Simulation summary

Formula & Symmetry & Functional & Remark & Result \\
\hline
Gd$_2$Si$_3$O$_9$ & P6$_3$/mcm & HSE06, on the structure from r²SCAN & - & high-frequency dielectric constant 2.82 \\
Y$_3$O$_4$F & Cc & DFT (r2SCAN) & - & cell volume per atom 14.5 Å^3/atom \\
LiNi$_7$O$_8$ & P$\bar{1}$ & DFT (r2SCAN) & the magnetic order is undecided & largest site-resolved magnetic moment 1.59 μB; magnetic polarization J 0.00 T; magnitude of the spin polarisation P at the Fermi energy 0.00 %; min(E$_{non}$-FM) − E$_{FM}$ -88 meV per magnetic atom \\
YSc$_2$Ti$_3$B$_{12}$ & P6mm & DFT (r2SCAN) & - & mass per unit volume 4.37 g/cm3; signed distance to the hull of all other phases (positive above) 15 meV atom⁻¹; cohesive energy of the solid 6.52 eV atom⁻¹; D(E$_F$) 0.24 per eV per atom \\